Computed values

formula; symmetry; case; method; remark; result
an isolated pair of neutral Mo and Cd atoms; -; lowest electronic state found, relative to the separate atoms; scalar-relativistic ωB97M-V; not checked against measurements; "E_int at R = 0.8 Å 575.7 eV; E_int at R = 0.9 Å 347.6 eV; E_int at R = 1 Å 218.1 eV; E_int at R = 1.1 Å 141.4 eV; E_int at R = 1.2 Å 93.94 eV; E_int at R = 1.3 Å 63.64 eV"
free-standing (101) slab of polar orthorhombic (Pca21) HfO₂ with 8 cation layers; -; polar axis along c, N substituted for O on the positive face and F for O on the negative face, 1 of each per 36 Å² cell; HSE06 on r²SCAN+rVV10 geometries; "not checked against measurements; the k-mesh can miss a band edge"; "depth of the bulk conduction band minimum below the vacuum level of the positive polar face 1.52 eV; electron affinity χ of the negatively poled surface, referenced to the bulk conduction band minimum 2.25 eV"
B2 RhZn; -; (111)-oriented single crystal, current direction [10-1], completely diffuse boundary scattering at the surfaces; r²SCAN + a Boltzmann size-effect model; "not checked against measurements; its bulk resistivity comes from a calculation that missed its lab check"; "resistivity of a 5 nm wide square wire at 295 K 19.2 μΩ·cm; resistivity of a 10 nm wide square wire at 295 K 11.8 μΩ·cm; resistivity of a 20 nm wide square wire at 295 K 8.03 μΩ·cm"
non-crystalline In-Zn oxide of metal composition In:Zn = 1:1; -; metal atom (of those within 4 Å) whose 1s level changes most at an O vacancy (charge +2); r²SCAN ΔSCF; "not checked against measurements; a learned potential made the glass; without the cell's charged background, about 0.2 eV higher per unit of positive charge; some sites include a lasting rearrangement of the glass"; "mean Zn 2p core-level binding-energy shift over 9 Zn sites (relative to the Zn mean in the defect-free film) 0.47 eV; minimum Zn 2p core-level binding-energy shift over 9 Zn sites (relative to the Zn mean in the defect-free film) -0.04 eV; Zn 2p core-level shift (CLS) from the mean Zn 2p BE of the defect-free film, maximum across the 9 sites that are Zn 0.91 eV; average Zn 2p binding energy shift of the 3 Zn atoms coordinated by 3 O, with respect to the Zn average in the defect-free film 0.74 eV; average Zn 2p binding energy shift of the 6 Zn atoms coordinated by 4 O, with respect to the Zn average in the defect-free film 0.34 eV"
MoO(C₆H₆)* dissociation into MoO* and C₆H₆* on Mo(110); -; -; r²SCAN+rVV10//rev-vdW-DF2; "the same calculation in rev-vdW-DF2 missed its lab check; the saddle has no imaginary mode on a rigid slab"; activation energy from the adsorbed reactant 0.68 eV
isolated Ru adatom on Rh(111) under 1.5% biaxial compressive strain; -; -; RPBE; the same calculation in r2SCAN+rVV10 missed its lab check on metal adatoms; adatom adsorption energy E_ads (gas-phase atom as zero, negative if bound) -3.924 eV
glassy Al₂SiO₅; -; one N2 molecule, at the minimum-energy site of one simulation cell, centre 2.6 Å from the closest atom of the guest-free glass, closest contact N···O = 2.67 Å; PBE0-D3(BJ) on r²SCAN+rVV10 geometries; "not checked against measurements; a learned potential made the glass"; incorporation energy E_inc (free-gas reference, negative means bound) 0.13 eV
the gas-phase reaction GeMe3(OAc) → GeMe3 + OAc; -; -; a collision-limit estimate on ωB97M-V//PBE0-D3(BJ); not checked against measurements; "log₁₀ of the upper-bound high-pressure-limit rate coefficient in s⁻¹ at 200 °C -28.7; log₁₀ of the upper-bound high-pressure-limit rate coefficient in s⁻¹ at 300 °C -20.3; log₁₀ of the upper-bound high-pressure-limit rate coefficient in s⁻¹ at 400 °C -14.4"
(100) face of Si₀.₅Ge₀.₅, 2×1 reconstructed and covered with one hydrogen per dimer atom, after gaining 4.9 HCl units per square nanometer; -; recoil ejection of GeH2 from the surface, kick along the outward normal to the group GeH2 as a whole, which has 1 Ge-Si and 1 Ge-Ge bonds to the surface and whose Ge lies 3.36 Å below the highest atom, 1.22 nm² cell at 0 K; RPBE on r²SCAN geometries; not checked against measurements; ΔE for removal of neutral GeH₂ to infinity (all atoms frozen) 3.50 eV
reaction Mo(N(CH3)2)2* → Mo(CH3NCH2)(N(CH3)2)* + H* on Si-terminated Mo3Si(110); -; -; r²SCAN+rVV10//rev-vdW-DF2; "the same calculation in rev-vdW-DF2 missed its lab check; the barrier may be too low, as DFT didn't follow the whole path"; activation energy from the adsorbed reactant 1.01 eV
gas-phase reaction MoCl5 + Si(OH)(CH3)(OSiH3)2 → Mo(OSi(CH3)(OSiH3)2)Cl4 + HCl; -; "second reactant: a molecular model of a silanol beside a methyl; surface modeled: a low-k organosilicate"; PW6B95-D3(BJ)//ωB97X-D3(BJ); not checked against measurements; 298 K activation enthalpy for the doublet channel measured from the separated-reactant asymptote -16.7 kJ/mol
amorphous InGaZnO4 of low density (5.24 g/cm³); -; "O atom (neighbours In at 2.05 Å (which has 3 O), In at 2.05 Å (5 O), In at 2.14 Å (5 O); 2.2 Å from the defect) at an O vacancy (charge +1; the missing O was bonded to 3 In and 1 Zn; nearest metals In at 1.6 Å, In at 2.0 Å, In at 2.8 Å, Zn at 2.8 Å and Zn at 3.3 Å)"; HSE06 on r²SCAN geometries; "not checked against measurements; a learned potential made the glass; this form is never the stable one in HSE06"; "¹⁷O a_iso -28.7 MHz; oxygen-17 principal hyperfine parameter A of smallest magnitude -17.1 MHz; intermediate-magnitude principal component of the oxygen-17 hyperfine interaction -17.2 MHz; ¹⁷O HFC tensor principal value of greatest magnitude -51.9 MHz"
short-circuited NiSi₂(111)/ZrO₂(111)/NiSi₂(111) capacitor with a ferroelectric Pca2_1 film and Si-terminated electrodes; -; film thickness 6 cation planes, fluorite-structured NiSi₂ strained in-plane to match the film, atomically sharp interfaces, single-domain state, P measured from cubic fluorite; r²SCAN+rVV10; "not checked against measurements; the electrode is strained by up to 5.6%"; normal component of the electric field within the film (negative if directed against the polarisation) 2.7 MV/cm
V_O in a stack of (001) m-HfO₂ between (001) TaN electrodes; -; interface #1, 7.6 Å from the electrode's outermost atomic layer, in the monoclinic phase of HfO₂, CN = 3 (Hf), 7.5×10¹³/cm²; DFT-r2SCAN; one site in one model; "charge state of the defect when the electrode sets the Fermi level 0.00 e; shortest distance across the vacancy, Hf-Hf 3.22 angstrom"
otherwise H-passivated 4H-SiC(0001) surface with bilayer-high steps; -; "reaction H2(g) + Cl* → H* + HCl(g) (exchange with a surface group; the two bonds swap partners) at a surface C atom at a step's edge, neighbouring C atom carrying H, lateral cell area 2.62 nm²"; r²SCAN+rVV10; "not checked against measurements; other bonds change too"; "transition-state energy relative to the adsorbed state 2.53 eV; energy of the transition state above the separated reactants 2.48 eV; reverse activation energy from the adsorbed products 3.88 eV"
reaction 2 Ni(acac)2(g) + SiCl4(g) + 16 H2(g) → Ni2Si(s) + 10 C2H4(g) + 4 HCl(g) + 8 H2O(g); -; acac: acetylacetonate; rev-vdW-DF2; this method missed its lab check, putting depositions too far uphill; "electronic energy of reaction 2.58 eV; reaction free energy at 200 °C with each gas at 1 bar -0.06 eV; reaction free energy at 300 °C with each gas at 1 bar -0.95 eV; reaction free energy at 400 °C with each gas at 1 bar -1.78 eV"
gas-phase reaction ZrI3 → ZrI2 + I; -; -; r²SCAN-D4//PBE0-D3(BJ); "not checked against measurements; a ground state's spin is unsure"; molar reaction enthalpy at 298 K 358.3 kJ/mol
Re(0001) whose terrace holds 3.8 Cl atoms per nm²; -; etch step *ReCl + *Cl → ReCl2(g) (the Re is an adatom, and takes Cl from the terrace), 1.05 nm² surface cell; RPBE//r²SCAN+rVV10; "not checked against measurements; the open-shell product is less sure"; "ΔE to the separated products 4.53 eV; desorption energy of the product molecule 4.41 eV; product desorption energy, starting from its lowest-energy adsorption mode found 4.49 eV"
wurtzite ZnO; P63mc; Mg migration by the vacancy mechanism, path: the lowest for long-range travel within one plane, on Zn's site, paired with a vacancy of Zn, charge -2; DFT-r2SCAN; "a rival form or path lies close; not checked against measurements"; "activation energy for migration under hydrostatic strain, volume change -1.5% 0.994 eV; activation energy for migration under hydrostatic strain, volume change +1.5% 1.019 eV; E_m at -2% biaxial (001) in-plane strain 1.011 eV; E_m at +2% biaxial (001) in-plane strain 0.976 eV; migration energy at -1% strain under uniaxial stress along [100], most favorable orientation 1.008 eV; migration energy at +1% strain under uniaxial stress along [100], most favorable orientation 0.998 eV"
InP; F-43m, cubic; Be substituting for In at the In core of a 30° Shockley partial, Burgers vector 1/6⟨112⟩, line along ⟨110⟩, glide plane (111), core structure: glide set, with its core atoms paired along the line, one defect per 16.7 Å of line; DFT-r2SCAN; -; "nearest-neighbour distance of Be in the bulk, charge state -1 2.26 angstrom; Löwdin charge of Be in the bulk, charge state -1 1.37 e"
GaN; -; N self-interstitial (Nᵢ), net spin moment: 2 μB for charge +1, 1 μB for charge 0; DD-r²SCAN; "from an extrapolated curve; such barriers missed their lab check, and real ones can be far lower"; classical barrier for hole capture at charge state 0 (configuration-coordinate diagram) 0.41 eV
short-circuited W(110)/Hf₀.₅Zr₀.₅O₂(001)/W(110) capacitor with a polar Pca2_1 film; -; abrupt-interface single-domain slab with 8 cation planes, ordered cation arrangement, film lattice imposed in plane on bcc W, zero of polarization at cubic fluorite, 1/2 F inserted at the top interface per topmost cation, P toward the bottom electrode; PBEsol with a finer k-mesh on r²SCAN+rVV10 geometries; "not checked against measurements; includes any change in the interface's reconstruction"; energy change from the stoichiometric interface (relative to F2 at 0 K, uncorrected) -3.62 eV per F added
monoclinic (P21/c) ZrO2 with Ga on 6.25% of the cation sites and compensating vacancies on 1.56% of the O sites; -; clamped to the polar phase's (001) plane at +2% biaxial strain, in its own lowest orientation, one quasi-random Zr30Ga2O63 cell; r²SCAN+rVV10; -; "crystallographic density 5.746 g/cm^3; effective IR-active phonon frequency 345 cm-1"
TaSi₂; P6₂22, hexagonal; Mo substitutional on Ta (MoTa); PBEsol on r²SCAN geometries; not checked against measurements; solution energy of Mo relative to bulk Mo and bulk Ta 0.17 eV